At the r²SCAN+rVV10 level, CrTeSe4 (C2/m) (T = 600 K) shows a median speed (heat carriers along the worst direction) of 0.86 km/s and a median lifetime (heat carriers along the worst direction) of 20 ps.

According to r2SCAN, La2BaTe3 (P-3m1) has a resistivity rise at 300 K of 0.34 % per K, a resistivity at 77 K of 12 μΩ cm, a resistivity of 8nm wire along best of three axes at 300 K of 75 μΩ cm, a current weighted mean free path at 300 K of 6.4 nm, a Drude lifetime at 300 K of 12 fs and an electronic thermal conductivity by Wiedemann Franz at 300 K of 13 W/(m K).

At the r2SCAN level, Hf2Y2O5S2 (I4/mmm) shows a strongest infrared line of 612 cm-1, a strongest infrared line's intensity of 3289 km/mol, a total infrared intensity of 11651 km/mol and a highest polar longitudinal frequency of 957 cm-1.

According to r2SCAN, W2SeS3 (P-6m2) has a powder d of 2.99 pm/V, a largest d with pump and harmonic polarised alike of 4.33 pm/V and a Miller ratio of 0.003 pm/V.

At the r2SCAN level, Zn2Mg3Sr2 (C2/m) shows a superconducting temperature at other mu star (0.10) of 0.97 K and a superconducting temperature at other mu star (0.16) of 0.22 K.

At the r²SCAN+rVV10 level, Ag2ZnSiTe4 (I-42m) shows a rms displacement along one axis at 298 K (Ag) of 0.179 Å, a rms displacement along one axis at 298 K (Zn) of 0.142 Å, a rms displacement along one axis at 298 K (Si) of 0.112 Å and a rms displacement along one axis at 298 K (Te) of 0.129 Å.

At the r²SCAN+U level, Mo2Y2O7 (I41/a) shows a mean linear thermal expansion (1000 K) of 11.2 ppm/K and a mean linear thermal expansion (1300 K) of 11.3 ppm/K.

In experiments on Mg2SiO4 (forsterite, Pnma), the band gap is 8.7 eV (300 K, normal-incidence specular reflectance). At the r2SCAN level, wadsleyite (magnesium orthosilicate) (Imma) shows a computed band gap of 5.59 eV.